Calculations on the (001) face of Co5Ni2 intermetallic (C2/m) (film 10.8 angstroms in thickness) with DFT-r2SCAN yield a mean distance to the nearest neighbour of 2.388 Å, a distance between the film's outermost nuclei of 9.793 Å and a shortest distance between two atoms of 2.303 Å.
Calculations on the (101) face of NbSn2 intermetallic (I4/mcm) (film 4.3 angstroms in thickness) with DFT-r2SCAN yield a mean distance to the nearest neighbour of 2.689 Å, a distance between the film's outermost nuclei of 2.533 Å and a shortest distance between two atoms of 2.498 Å.
Calculations on the (001) surface of LiBeN (P21/c) (7.1 Å film) with DFT-HSE06 yield a mean distance to the nearest neighbour of 1.676 Å, a distance between the film's outermost nuclei of 6.806 Å and a shortest distance between two atoms of 1.483 Å.
With DFT-r2SCAN, we obtain for the (110) surface of Mg3Sc4Hf (P4/mmm) (6.8 Å film) a mean distance to the nearest neighbour of 3.069 Å, a distance between the film's outermost nuclei of 4.561 Å and a shortest distance between two atoms of 2.910 Å.
Calculations on the (10-11) face of Au4In2Sb (gold indium antimonide) (R-3m) (film 9.4 angstroms in thickness) with DFT-r2SCAN yield a mean distance to the nearest neighbour of 2.782 Å, a distance between the film's outermost nuclei of 8.021 Å and a shortest distance between two atoms of 2.728 Å.
With DFT-PBEsol, we obtain for the (110) face of GdCrO4 (gadolinium chromium oxide) (I41/amd) (film 10.1 angstroms in thickness) a mean distance to the nearest neighbour of 1.788 Å, a distance between the film's outermost nuclei of 9.540 Å and a shortest distance between two atoms of 1.656 Å.
Calculations on the (100) face of TiRu4Ge3 (titanium ruthenium germanide) (I4/mmm) (film 10.6 angstroms in thickness) with DFT-r2SCAN yield a mean distance to the nearest neighbour of 2.530 Å, a distance between the film's outermost nuclei of 8.957 Å and a shortest distance between two atoms of 2.444 Å.
Calculations on the (110) face of FeRhCoGa intermetallic (F-43m) (film 6.2 angstroms in thickness) with DFT-r2SCAN yield a mean distance to the nearest neighbour of 2.488 Å, a distance between the film's outermost nuclei of 4.388 Å and a shortest distance between two atoms of 2.439 Å.
With DFT-r2SCAN, we obtain for the (100) face of Mg4Ag3 intermetallic (I4/mmm) (film 5.0 angstroms in thickness) a mean distance to the nearest neighbour of 2.825 Å, a distance between the film's outermost nuclei of 3.524 Å and a shortest distance between two atoms of 2.803 Å.
Calculations on the (100) surface of Cr2CoC (Pnma) (7.7 Å film) with DFT-PBEsol yield a mean distance to the nearest neighbour of 1.957 Å, a distance between the film's outermost nuclei of 6.967 Å and a shortest distance between two atoms of 1.857 Å.
With DFT-r2SCAN, we obtain for In5N2P3 (010) (Cm) (film 3.9 angstroms in thickness) a mean distance to the nearest neighbour of 2.197 Å, a distance between the film's outermost nuclei of 3.264 Å and a shortest distance between two atoms of 2.059 Å.
Calculations on the (0001) face of Ir2CoAl4 intermetallic (R-3m) (film 13.3 angstroms in thickness) with DFT-r2SCAN yield a mean distance to the nearest neighbour of 2.484 Å, a distance between the film's outermost nuclei of 11.47 Å and a shortest distance between two atoms of 2.474 Å.
Calculations on the (001) face of AuZn intermetallic (P213) (film 5.0 angstroms in thickness) with DFT-r2SCAN yield a mean distance to the nearest neighbour of 2.505 Å, a distance between the film's outermost nuclei of 2.922 Å and a shortest distance between two atoms of 2.505 Å.
Calculations on the (010) face of Sr2CeO4 (strontium cerium oxide) (Pbam) (film 5.1 angstroms in thickness) with DFT-HSE06 yield a mean distance to the nearest neighbour of 2.243 Å, a distance between the film's outermost nuclei of 3.631 Å and a shortest distance between two atoms of 2.148 Å.
With DFT-HSE06, we obtain for the (100) face of CaMgGe (calcium magnesium germanide) (Pnma) (film 14.8 angstroms in thickness) a mean distance to the nearest neighbour of 2.860 Å, a distance between the film's outermost nuclei of 14.23 Å and a shortest distance between two atoms of 2.690 Å.
Calculations on the (10-10) surface of La3CoAl3Si2 (P-62m) (6.1 Å film) with DFT-r2SCAN yield a mean distance to the nearest neighbour of 2.697 Å, a distance between the film's outermost nuclei of 5.033 Å and a shortest distance between two atoms of 2.573 Å.
Calculations on the (010) face of Rh2AgZn3 intermetallic (Cmmm) (film 19.0 angstroms in thickness) with DFT-r2SCAN yield a mean distance to the nearest neighbour of 2.576 Å, a distance between the film's outermost nuclei of 17.40 Å and a shortest distance between two atoms of 2.518 Å.
With DFT-r2SCAN, we obtain for the (10-10) face of Y3CuAl5 intermetallic (P-62m) (film 18.1 angstroms in thickness) a mean distance to the nearest neighbour of 2.757 Å, a distance between the film's outermost nuclei of 16.87 Å and a shortest distance between two atoms of 2.669 Å.
With DFT-r2SCAN, we obtain for the (100) face of Ag4Al5 intermetallic (P-1) (film 8.1 angstroms in thickness) a mean distance to the nearest neighbour of 2.690 Å, a distance between the film's outermost nuclei of 7.114 Å and a shortest distance between two atoms of 2.666 Å.
Calculations on the (11-20) face of BaNiF6 (barium nickel fluoride) (R-3m) (film 11.0 angstroms in thickness) with DFT-HSE06 yield a mean distance to the nearest neighbour of 1.894 Å, a distance between the film's outermost nuclei of 9.859 Å and a shortest distance between two atoms of 1.749 Å.
Calculations on the (010) face of KTl2Br3 (potassium thallium bromide) (Immm) (film 16.4 angstroms in thickness) with DFT-HSE06 yield a mean distance to the nearest neighbour of 3.271 Å, a distance between the film's outermost nuclei of 13.33 Å and a shortest distance between two atoms of 3.220 Å.
With DFT-r2SCAN, we obtain for the (101) face of Ba8Ca intermetallic (I4/mmm) (film 11.2 angstroms in thickness) a mean distance to the nearest neighbour of 4.264 Å, a distance between the film's outermost nuclei of 9.751 Å and a shortest distance between two atoms of 4.139 Å.
Calculations on the (311) surface of Cu2O (Pn-3m) (7.6 Å film) with DFT-r2SCAN yield a mean distance to the nearest neighbour of 1.832 Å, a distance between the film's outermost nuclei of 6.692 Å and a shortest distance between two atoms of 1.749 Å.
With DFT-r2SCAN, we obtain for η-Sn4Au (001) (Ccce) (film 9.8 angstroms in thickness) a mean distance to the nearest neighbour of 2.787 Å, a distance between the film's outermost nuclei of 8.811 Å and a shortest distance between two atoms of 2.744 Å.
With DFT-PBEsol, we obtain for a (110) surface slab of CdZnS2 (cadmium zinc sulfide) (thickness ≈ 10 Å, indexed as {21-30} in the underlying hexagonal cell, Se substituted for the outermost S) a mean distance to the nearest neighbour of 2.341 Å, a height between the outermost atoms of 10.70 Å and a distance from a replaced site to the nearest atom of the rest of the film of 2.374 Å.
With DFT-r2SCAN, we obtain for the (001) surface of MgPd7Sb2As2 (C2/m) (15.0 Å film) a mean distance to the nearest neighbour of 2.546 Å, a distance between the film's outermost nuclei of 12.96 Å and a shortest distance between two atoms of 2.413 Å.
With DFT-PBEsol, we obtain for the (100) face of GdVO3 (gadolinium vanadium oxide) (Pnma) (film 8.4 angstroms in thickness) (remark: not the ground state) a mean distance to the nearest neighbour of 2.002 Å, a distance between the film's outermost nuclei of 7.378 Å and a shortest distance between two atoms of 1.868 Å.
Calculations on the (11-20) face of ThCd2 intermetallic (P6/mmm) (film 10.0 angstroms in thickness) with DFT-r2SCAN yield a mean distance to the nearest neighbour of 3.070 Å, a distance between the film's outermost nuclei of 7.960 Å and a shortest distance between two atoms of 2.853 Å.
Calculations on the (11-20) face of ZrNiGe (zirconium nickel germanide) (P63mc) (film 8.1 angstroms in thickness) with DFT-r2SCAN yield a mean distance to the nearest neighbour of 2.444 Å, a distance between the film's outermost nuclei of 6.335 Å and a shortest distance between two atoms of 2.415 Å.
With DFT-PBEsol, we obtain for a (001) surface slab of YAl intermetallic (thickness ~11 Å, Ga replacing the outermost Al atoms) a mean distance to the nearest neighbour of 2.868 Å, a height between the outermost atoms of 8.895 Å and a distance from a replaced site to the nearest atom of the rest of the film of 2.680 Å.
Calculations on the (010) face of V3Cu intermetallic (Cmmm) (film 9.7 angstroms in thickness) with DFT-r2SCAN yield a mean distance to the nearest neighbour of 2.451 Å, a distance between the film's outermost nuclei of 7.846 Å and a shortest distance between two atoms of 2.414 Å.
Calculations on the (11-20) surface of HfTiN2 (R-3m) (4.6 Å film) with DFT-r2SCAN yield a mean distance to the nearest neighbour of 2.114 Å, a distance between the film's outermost nuclei of 3.047 Å and a shortest distance between two atoms of 2.066 Å.